{"formula": "amorphous In-Ga-Zn-O (In:Ga:Zn = 1:1:2)", "case": "metal with a share of the trapped electrons at an O vacancy holding one H (charge -1; with two electrons trapped on metals)", "xc": "LAK ΔSCF on r²SCAN geometries", "remark": "not checked against measurements; a learned potential made the glass; some sites may ionize in a larger cell; some sites include a lasting rearrangement of the glass; most sites are probably less stable than at charge +1", "1σ of the Ga 2p CLS (N = 12 sites with Ga as that atom) [eV]": 0.26, "1σ of the In 3d CLS (N = 23 sites with In as that atom) [eV]": 0.25}